First-principles data

monoclinic Ca5MgTe6 (C2/m); r2SCAN+D3(BJ); m_h* (harmonic average over directions) 0.351 m0
BaSrSeTe (R3m); r2SCAN; m_h* (harmonic average over directions) 0.478 m0
monoclinic LiTlCl4 (C2/m); HSE06+D3 (remark: doubtful); m_h* (harmonic average over directions) 1.508 m0
Y3BiO4Se2 (Amm2); r2SCAN; m_h* (harmonic average over directions) 0.683 m0; mixing energy relative to Bi2O2Se and Y2O2Se in the I4/mmm structure 3.433 meV/atom
monoclinic Al3In2GaP4As2 (Cm); MVS; m_h* (harmonic average over directions) 0.334 m0
orthorhombic SrMg2CrN4 (Pmn21); PBEsol; m_h* (harmonic average over directions) 1.840 m0; Hill shear modulus 41.37 GPa; Young's modulus E in the Hill approximation 110.1 GPa; VRH Poisson's ratio 0.331; aggregate compressional wave velocity V_P 6.613 km/s
PuBr3-type NdBr3, sheet, thickness 1 layer; HSE06+D3(BJ); m_h* (harmonic average over directions) 0.595 m0; max. atomic spin moment m_s 2.850 μB
orthorhombic Mg2CdS2Se (Cmc21); OFR2; m_h* (harmonic average over directions) 0.653 m0